{"formula": "HfSn2STe4Se", "case": "sheet", "xc": "PBE", "remark": "doubtful", "WF [eV]": 5.03}
{"formula": "diantimony pentoxide (Sb2O5)", "sg": "No. 63", "case": "O-site N (N(O)) (site 3 of 3), 1 in 30", "xc": "PBEsol+D3(BJ)", "calculated maximum gap around the Fermi energy [eV]": 0.335, "calculated E_LUMO − E_HOMO [eV]": 0.335, "lab value": "Sb2O5 (phase not stated): band gap = 3.0 eV (anodic passive film on the metal)"}
{"formula": "α-cristobalite silicon dioxide", "case": "(001) facet, 8.7 Å film", "xc": "HSE06@PBE", "ionization potential (IP) [eV]": 9.50, "lab value": "SiO2 (amorphous): ionisation energy = 9.4 eV"}
{"formula": "rhenium nitride tetrachloride (ReNCl4)", "sg": "No. 79", "case": "neutral Cl-on-N antisite (Cl(N)), 24-atom cell", "xc": "rev-vdW-DF2", "average nearest-neighbor outward relaxation at the defect site [Å]": 0.495, "largest displacement magnitude among host-lattice atoms [Å]": 0.588}